DFT results

PbCr2GeO6 in #99; PBE (remark: doubtful: it includes the strain energy of another functional's geometry); formation energy from the elements -1.51 eV per atom